DFT results

At the r2SCAN level, YSc2ZrO (P4/mmm, tetragonal) shows a B0 of 78 GPa.
According to r2SCAN+rVV10, Cs6MgBr8 (Fm-3m, cubic) has a ⟨q_Bader⟩(Cs) of 0.84 e, a ⟨q_Bader⟩(Mg) of 1.72 e and a ⟨q_Bader⟩(Br) of -0.85 e.
At the r2SCAN shifted to the HSE06 gap level, ScNb3S6 (P6_322, hexagonal) shows a n∞ of 3.50, an electronic contribution to the dielectric constant of 12.3, an index of refraction at 589 nm of 4.60, a birefringence in the long-wavelength limit of 0.495, a birefringence at 589 nm of 1.424 and an optical absorption edge at 1 μm⁻¹ (direct transitions only) of 1.38 eV.
At the r2SCAN+U level, Tl2UBr2Cl4 (C2/m, monoclinic) shows an energy above the convex hull of 8 meV per atom and a mass per unit volume of 5.27 g/cm3.
At the r2SCAN level, ZrTi2Pd (P4/mmm) (remark: metallic, and in good metals electrons carry most of the heat) shows a Wiedemann–Franz electronic thermal conductivity at 300 K of 18 W m-1 K-1, a K/μ of 2.27, a longitudinal sound velocity vL of 5.39 km s⁻¹, a transverse acoustic velocity of 2.84 km s⁻¹, a mean sound velocity vm of 3.17 km s⁻¹, a T_Debye of 362 K and an amorphous limit of the lattice thermal conductivity of 0.91 W m-1 K-1.
According to r2SCAN, Ta2Pd9Zn (P4/mmm, tetragonal) has a plasma frequency of 2.26 eV, a r.m.s. Fermi speed of 4.13 ×10⁵ m/s, an electrical resistivity times electron MFP of 47.3 ×10⁻¹⁶ Ω m², a smallest intraband plasma frequency of 2.00 eV, a maximum plasma frequency of 2.38 eV and a ρλ along the most favorable axis of 43.0 ×10⁻¹⁶ Ω m².
At the r2SCAN+rVV10 level, Na2PbUTe4 (P2/m, monoclinic) shows a magnitude of the spin contribution to the uranium magnetic moment in the presence of SOC of 2.04 Bohr magnetons.
According to r2SCAN, Ba3ZrRu2O9 (P63/mmc) has an O 2p PDOS per atom integrated over occupied states of 5.0 and a mean energy of the filled oxygen 2p states measured from the Fermi level of -3.96 eV.